Task: estimate the rev-vdW-DF2 result for a neutral missing N atom (next to 1 Al and 5 Sc) in monoclinic YSc4AlN6 (Pm) (24-atom supercell, elemental reference states) (remark: doubtful: it includes the strain energy of another functional's geometry).
Answer: formation energy 3.68 eV

Q: What does PBEsol give for a neutral Ag-on-In antisite in rhombohedral Pd2AgCuIn (R3m) (35-atom supercell, elemental reference states)?
A: The formation energy is -0.36 eV.